* Nb7Co6 μ phase, under biaxial strain of +1.5% in the (0001) plane, other dimensions fixed: PBE D(E) averaged from about 0.4 eV below to about 0.4 eV above E_F 1.145 states/eV per atom, E_strain 9.080 meV/atom, mean in-plane stress (negative in compression) 6.692 GPa
* hexagonal ZrCo6Ge3Si3 (space group #187): LAK D(E) averaged from about 0.4 eV below to about 0.4 eV above E_F 0.504 states/eV per atom
* tetragonal ZrNbCN (space group #99), P4mm site ordering, fraction of unlike pairs = 17%: PBE D(E) averaged from about 0.4 eV below to about 0.4 eV above E_F 0.382 states/eV per atom
* tetragonal Ag9InSnSb (space group #99), +2.4% uniaxial deformation along [110]: PBE D(E) averaged from about 0.4 eV below to about 0.4 eV above E_F 0.316 states/eV per atom, E_strain 2.427 meV/atom, stress along the uniaxial loading direction (positive for tension) 1.586 GPa